[HSE06] w-AlN, defect pair of scandium on the aluminum site and an aluminum monovacancy, μ_tot(q = -2) = 1 μB, μ_tot(q = -3) = 0 μB, q = -2 in a metastable atomic configuration (remark: such values missed their lab check): relaxation energy (charge -2, from the geometry of charge -3) = 0.70 eV, Huang Rhys factor (charge -2, from the geometry of charge -3) = 13, effective phonon energy (charge -2, along the -2/-3 configuration coordinate) = 44 meV, relaxation energy (charge -3, from the geometry of charge -2) = 0.85 eV, Huang Rhys factor (charge -3, from the geometry of charge -2) = 16, effective phonon energy (charge -3, along the -2/-3 configuration coordinate) = 47 meV
[DD-r2SCAN] quartz (SiO₂) (P3₂21), defect pair of arsenic on the silicon site and carbon on the oxygen site, μ_tot(q = -1) = 0 μB, μ_tot(q = -2) = 1 μB, q = -1 in a metastable atomic configuration (remark: it has rearranged away from the named sites; one charge is never the lowest (negative U); the pair isn't bound at some charges; from an extrapolated curve; such values missed their lab check): relaxation energy (charge -2, from the geometry of charge -1) = 3.24 eV, Huang Rhys factor (charge -2, from the geometry of charge -1) = 96
[HSE06] alpha-Al₂O₃, tungsten on the aluminum site, total magnetic moment 2 μB for q = -1 and 1 μB for q = -2 (remark: one charge is never the lowest (negative U); a lower state was found; such values missed their lab check): relaxation energy (charge -1, from the geometry of charge -2) = 2.58 eV, Huang Rhys factor (charge -1, from the geometry of charge -2) = 69, effective phonon energy (charge -1, along the -1/-2 configuration coordinate) = 34 meV, relaxation energy (charge -2, from the geometry of charge -1) = 1.09 eV, Huang Rhys factor (charge -2, from the geometry of charge -1) = 27, effective phonon energy (charge -2, along the -1/-2 configuration coordinate) = 30 meV
[HISS] Si-I, defect pair of substitutional nitrogen and a carbon interstitial, total magnetic moment 0 μB for q = +1 and 1 μB for q = 0 (remark: such values missed their lab check): relaxation energy (charge +1, from the geometry of charge 0) = 0.29 eV, Huang Rhys factor (charge +1, from the geometry of charge 0) = 10, effective phonon energy (charge +1, along the +1/0 configuration coordinate) = 29 meV, relaxation energy (charge 0, from the geometry of charge +1) = 0.19 eV, Huang Rhys factor (charge 0, from the geometry of charge +1) = 5.9, effective phonon energy (charge 0, along the +1/0 configuration coordinate) = 32 meV
[HSE06] bixbyite In₂O₃ (Ia3̄), selenium on the oxygen site, total magnetic moment 0 μB for q = +6 and 1 μB for q = +5 (remark: it has rearranged away from the named sites; one charge is never the lowest (negative U); an unsure charge correction; from an extrapolated curve; such values missed their lab check): relaxation energy (charge +5, from the geometry of charge +6) = 1.99 eV
[HISS] CuAu-type InGaAs₂, silver on the gallium site, total magnetic moment 0 μB for q = 0 and 1 μB for q = -1 (remark: the spin is unsure; such values missed their lab check): relaxation energy (charge 0, from the geometry of charge -1) = 0.07 eV, Huang Rhys factor (charge 0, from the geometry of charge -1) = 5.2, effective phonon energy (charge 0, along the 0/-1 configuration coordinate) = 12 meV, relaxation energy (charge -1, from the geometry of charge 0) = 0.09 eV, Huang Rhys factor (charge -1, from the geometry of charge 0) = 5.9, effective phonon energy (charge -1, along the 0/-1 configuration coordinate) = 14 meV
[HISS] beta-Ga2O3 (C2/m), interstitial H next to interstitial O, net spin 0 μB at charge +1 and 1 μB at charge 0 (remark: a lower electronic state was found; one charge is never the lowest (negative U); from an extrapolated curve; such values missed their lab check): relaxation energy (charge 0, from the geometry of charge +1) = 5.96 eV
[r²SCAN] 4H-SiC, defect pair of antisite silicon on the carbon sublattice and a fluorine interstitial, C_h site, net magnetic moment 0 μB at q = +1 and 1 μB at q = 0, not the lowest-energy form but a metastable one at q = +1 (remark: one charge is never the lowest (negative U); such values missed their lab check): relaxation energy (charge +1, from the geometry of charge 0) = 1.26 eV
[HSE06] wurtzite GaN (P6₃mc), defect pair of lithium on the gallium site and magnesium on the gallium site, μ_tot(q = 0) = 1 μB, μ_tot(q = -1) = 2 μB, q = -1 in a metastable atomic configuration (remark: from an extrapolated curve; such values missed their lab check): relaxation energy (charge -1, from the geometry of charge 0) = 1.06 eV, Huang Rhys factor (charge -1, from the geometry of charge 0) = 35
[r²SCAN] zinc blende GaP (F4̄3m), antimony on the gallium site, total magnetic moment 0 μB for q = 0 and 1 μB for q = -1 (remark: one charge would lose its carrier to a band; such values missed their lab check): relaxation energy (charge 0, from the geometry of charge -1) = 0.28 eV, Huang Rhys factor (charge 0, from the geometry of charge -1) = 19, effective phonon energy (charge 0, along the 0/-1 configuration coordinate) = 14 meV, effective phonon energy (charge -1, along the 0/-1 configuration coordinate) = 9 meV, emission width at 0 K (hole capture at charge -1) = 0.11 eV
[r²SCAN] ZB GaAs, tungsten interstitial, total magnetic moment 2 μB for q = +2 and 1 μB for q = +1 (remark: such values missed their lab check): relaxation energy (charge +2, from the geometry of charge +1) = 0.16 eV, Huang Rhys factor (charge +2, from the geometry of charge +1) = 13, effective phonon energy (charge +2, along the +2/+1 configuration coordinate) = 11 meV, relaxation energy (charge +1, from the geometry of charge +2) = 0.17 eV, Huang Rhys factor (charge +1, from the geometry of charge +2) = 12, effective phonon energy (charge +1, along the +2/+1 configuration coordinate) = 13 meV
[DD-r2SCAN] tetragonal SrTiO₃, molybdenum on the titanium site, total magnetic moment 2 μB for q = 0 and 3 μB for q = -1 (remark: depends on the cell's size; may include a distortion of the host itself; such values missed their lab check): relaxation energy (charge 0, from the geometry of charge -1) = 0.81 eV, Huang Rhys factor (charge 0, from the geometry of charge -1) = 16, effective phonon energy (charge 0, along the 0/-1 configuration coordinate) = 39 meV, relaxation energy (charge -1, from the geometry of charge 0) = 0.74 eV, Huang Rhys factor (charge -1, from the geometry of charge 0) = 15, effective phonon energy (charge -1, along the 0/-1 configuration coordinate) = 38 meV
[r²SCAN] zinc blende ZnS (F4̄3m), nitrogen on the sulfur site, total magnetic moment 0 μB for q = +1 and 1 μB for q = 0 (remark: it has rearranged away from the named sites; one charge would lose its carrier to a band; such values missed their lab check): relaxation energy (charge 0, from the geometry of charge +1) = 3.24 eV
[DD-r2SCAN] monoclinic HfO₂, defect pair of tin on the hafnium site and tantalum on the hafnium site, μ_tot(q = -1) = 0 μB, μ_tot(q = -2) = 1 μB, q = -1 in a metastable atomic configuration (remark: such values missed their lab check): relaxation energy (charge -1, from the geometry of charge -2) = 0.93 eV, Huang Rhys factor (charge -1, from the geometry of charge -2) = 18, effective phonon energy (charge -1, along the -1/-2 configuration coordinate) = 44 meV, relaxation energy (charge -2, from the geometry of charge -1) = 0.91 eV, Huang Rhys factor (charge -2, from the geometry of charge -1) = 18, effective phonon energy (charge -2, along the -1/-2 configuration coordinate) = 42 meV
[DD-r2SCAN] sinoite (Si₂N₂O), antisite nitrogen on the oxygen sublattice, μ_tot(q = +1) = 2 μB, μ_tot(q = 0) = 1 μB, q = 0 in a metastable atomic configuration (remark: such values missed their lab check): relaxation energy (charge +1, from the geometry of charge 0) = 1.05 eV, Huang Rhys factor (charge +1, from the geometry of charge 0) = 18, effective phonon energy (charge +1, along the +1/0 configuration coordinate) = 50 meV, relaxation energy (charge 0, from the geometry of charge +1) = 1.20 eV, Huang Rhys factor (charge 0, from the geometry of charge +1) = 19, effective phonon energy (charge 0, along the +1/0 configuration coordinate) = 55 meV
[HISS] cubic ZnSe, iron on the zinc site, total magnetic moment 5 μB for q = +1 and 4 μB for q = 0 (remark: such values missed their lab check): relaxation energy (charge +1, from the geometry of charge 0) = 0.29 eV, Huang Rhys factor (charge +1, from the geometry of charge 0) = 12, effective phonon energy (charge +1, along the +1/0 configuration coordinate) = 23 meV, relaxation energy (charge 0, from the geometry of charge +1) = 0.31 eV, Huang Rhys factor (charge 0, from the geometry of charge +1) = 12, effective phonon energy (charge 0, along the +1/0 configuration coordinate) = 24 meV